Calculated properties

Q: What does DFT (PBEsol) give for Bi₂VAsO₈ (I-4, No. 82) (constrained to the Y₂VAsO₈ lattice)?
A: The median energy of the optical transitions is 5.987 eV.

Q: What does mBEEF give for Sr₃MoO₆ (C2/m, No. 12) (external pressure of 10 GPa)?
A: The median energy of the optical transitions is 8.346 eV.

Task: estimate the HSE06+BSE result for BaZn₂As₂ (P-3m1, No. 164) ((0001) plane strained biaxially by -1%).
Answer: median energy of the optical transitions 3.119 eV

Q: What does DFT (r2SCAN) give for Bi2Se3 (P21/m)?
A: The median energy of the optical transitions is 3.091 eV.

Task: estimate the r2SCAN+rVV10 result for antimony trifluoride (Ama2, No. 40) (remark: doubtful: it relaxed to a cell whose proportions differ from the given one's by over 8%).
Answer: median energy of the optical transitions 8.241 eV

Task: estimate the DFT (PBEsol) result for wurtzite-derived zinc silicon nitride (strained +5.4% in shear between [100] and [010]).
Answer: median energy of the optical transitions 8.484 eV, energy relative to the unstrained cell 11.64 meV/atom and shear stress 6.716 GPa

Task: estimate the DFT (PBEsol) result for Li3N (Cmcm).
Answer: median energy of the optical transitions 4.856 eV and energy relative to the Pm-3m structure -11.42 meV/atom

Q: What does N12 give for NaHSe (Ama2)?
A: The median energy of the optical transitions is 6.511 eV.

Task: estimate the G0W0+BSE result for tetragonal BiOBr (P4/nmm).
Answer: median energy of the optical transitions 5.481 eV

Q: What does TASK give for monoclinic Ba₂BiTaO₆ (uniaxial strain ∥ [001]: +1.5%)?
A: The median energy of the optical transitions is 8.198 eV.

Task: estimate the DFT-LDA result for AlAsSiS (P3m1, No. 156) ((0001) plane strained biaxially by +1%).
Answer: median energy of the optical transitions 4.470 eV

Task: estimate the MN12-L result for cesium hexafluoroiodate(V) (R-3m, No. 166).
Answer: median energy of the optical transitions 8.887 eV

Task: estimate the DFT (r2SCAN) result for AgYS₂O₈ (C2/m, No. 12) (constrained to the AgInS₂O₈ lattice).
Answer: median energy of the optical transitions 11.87 eV

Task: estimate the r2SCAN+D3(BJ) result for Ga₃AlSe₃S (P3m1, No. 156) (external pressure of 4.5 GPa).
Answer: median energy of the optical transitions 5.563 eV

Task: estimate the DFT (PBEsol) result for AgH₂OCl (Pmma, No. 51) ((001) biaxial strain, ε∥ = +2%, ε⊥ = 0).
Answer: median energy of the optical transitions 8.027 eV, energy relative to the unstrained cell 1.938 meV/atom and mean in-plane stress, positive in tension 1.479 GPa

Task: estimate the rev-vdW-DF2 result for cinnabar-type mercury selenide.
Answer: median energy of the optical transitions 2.928 eV